Simulation summary

Crystal, Space group, System, Theory, Upper frequency limit of the phonon spectrum [THz], Orientation-averaged slow shear wave velocity [km/s], Directionally averaged fast transverse sound velocity [km/s], Orientation-averaged P-wave velocity V_P [km/s]
zinc-blende gallium arsenide, -, -, HSE06 (partly with r2SCAN force constants), 8.83, 2.88, 3.23, 5.16
zinc-blende GeSi, F-43m, ordered model, PBEsol (partly with r2SCAN force constants), 12.2, 3.41, 3.85, 6.34
wurtzite AlN, P63mc, -, PBEsol (partly with r2SCAN force constants), 26.8, 5.82, 6.08, 10.6
bixbyite indium oxide, "Ia-3, cubic", -, r²SCAN, 18.7, 2.95, 3.02, 6.02